PbFCl-type strontium chlorofluoride
functional: an optimally tuned hybrid (PBE-based, with a spin-orbit correction)
calculated optimally tuned hybrid-functional separation between the lowest direct gap and the fundamental gap: 0.00 eV

ordered AgIn0.5Al0.5O2 (P-3m1, #164)
functional: an optimally tuned hybrid (PBE-based, with a spin-orbit correction)
calculated optimally tuned hybrid-functional separation between the lowest direct gap and the fundamental gap: 1.00 eV

LuZnGaO4 (R3m, #160)
functional: an optimally tuned hybrid (PBE-based, with a spin-orbit correction)
calculated optimally tuned hybrid-functional separation between the lowest direct gap and the fundamental gap: 0.05 eV

Mg(SH)I (P6_3mc, #186)
functional: an optimally tuned hybrid (PBE-based, with a spin-orbit correction)
calculated optimally tuned hybrid-functional separation between the lowest direct gap and the fundamental gap: 0.12 eV

tetragonal tantalum oxyphosphate
functional: an optimally tuned hybrid (PBE-based, with a spin-orbit correction)
calculated optimally tuned hybrid-functional separation between the lowest direct gap and the fundamental gap: 0.50 eV

ordered Mg0.2Hg0.4Cd0.4Te (Cm, #8)
functional: an optimally tuned hybrid (PBE-based, with a spin-orbit correction)
calculated optimally tuned hybrid-functional separation between the lowest direct gap and the fundamental gap: 0.00 eV

copper thiophosphate (Cu3PS4) (Pmn2_1, #31)
functional: an optimally tuned hybrid (PBE-based, with a spin-orbit correction)
calculated optimally tuned hybrid-functional separation between the lowest direct gap and the fundamental gap: 0.11 eV

BeCN2 (I-4m2, #119)
functional: an optimally tuned hybrid (PBE-based)
calculated optimally tuned hybrid-functional separation between the lowest direct gap and the fundamental gap: 0.53 eV
tuned fraction of short-range exact exchange: 33.8 %
spread of the WF selected for tuning: 1.14 Å²

BaCuScSe3 (Cmcm, #63)
functional: an optimally tuned hybrid (PBE-based, with a spin-orbit correction)
calculated optimally tuned hybrid-functional separation between the lowest direct gap and the fundamental gap: 0.32 eV

SrY2S4 (Pnma, #62)
functional: an optimally tuned hybrid (PBE-based, with a spin-orbit correction)
calculated optimally tuned hybrid-functional separation between the lowest direct gap and the fundamental gap: 0.00 eV

Ca6HfS8 (Fm-3m, #225)
functional: an optimally tuned hybrid (PBE-based, with a spin-orbit correction)
calculated optimally tuned hybrid-functional separation between the lowest direct gap and the fundamental gap: 0.00 eV

Ba2ZrS4 (I4/mmm)
functional: an optimally tuned hybrid (PBE-based, with a spin-orbit correction)
calculated optimally tuned hybrid-functional separation between the lowest direct gap and the fundamental gap: 0.12 eV

chalcopyrite copper aluminum sulfide
functional: an optimally tuned hybrid (PBE-based, with a spin-orbit correction)
calculated optimally tuned hybrid-functional separation between the lowest direct gap and the fundamental gap: 0.00 eV

TiSn2O6 (P42/mnm)
functional: an optimally tuned hybrid (PBE-based, with a spin-orbit correction)
calculated optimally tuned hybrid-functional separation between the lowest direct gap and the fundamental gap: 0.00 eV

Sr4As2O (I4/mmm, #139)
functional: an optimally tuned hybrid (PBE-based, with a spin-orbit correction)
calculated optimally tuned hybrid-functional separation between the lowest direct gap and the fundamental gap: 0.07 eV

BiScSe3 (Pnma, #62)
functional: an optimally tuned hybrid (PBE-based, with a spin-orbit correction)
calculated optimally tuned hybrid-functional separation between the lowest direct gap and the fundamental gap: 0.08 eV

perovskite CaZrS3 (Pnma)
functional: an optimally tuned hybrid (PBE-based, with a spin-orbit correction)
calculated optimally tuned hybrid-functional separation between the lowest direct gap and the fundamental gap: 0.00 eV

AgC3N4H2 (Pna2_1, #33)
functional: an optimally tuned hybrid (PBE-based, with a spin-orbit correction)
calculated optimally tuned hybrid-functional separation between the lowest direct gap and the fundamental gap: 0.19 eV

ordered In0.5GaAl0.5O3 (C2/c, #15)
functional: an optimally tuned hybrid (PBE-based, with a spin-orbit correction)
calculated optimally tuned hybrid-functional separation between the lowest direct gap and the fundamental gap: 0.04 eV

CsAs5S8 (Cm, #8)
functional: an optimally tuned hybrid (PBE-based, with a spin-orbit correction)
calculated optimally tuned hybrid-functional separation between the lowest direct gap and the fundamental gap: 0.34 eV

baddeleyite-type niobium oxynitride (P2_1/c, #14)
functional: an optimally tuned hybrid (PBE-based, with a spin-orbit correction)
calculated optimally tuned hybrid-functional separation between the lowest direct gap and the fundamental gap: 0.12 eV

Sc2TiO5 (Cmc2_1, #36)
functional: an optimally tuned hybrid (PBE-based)
calculated optimally tuned hybrid-functional separation between the lowest direct gap and the fundamental gap: 0.04 eV
tuned fraction of short-range exact exchange: 24.5 %
spread of the WF selected for tuning: 1.08 Å²

layered alpha-lithium aluminum oxide
functional: an optimally tuned hybrid (PBE-based)
calculated optimally tuned hybrid-functional separation between the lowest direct gap and the fundamental gap: 0.10 eV
tuned fraction of short-range exact exchange: 35.5 %
spread of the WF selected for tuning: 0.85 Å²

calcite-type indium orthoborate
functional: an optimally tuned hybrid (PBE-based, with a spin-orbit correction)
calculated optimally tuned hybrid-functional separation between the lowest direct gap and the fundamental gap: 0.49 eV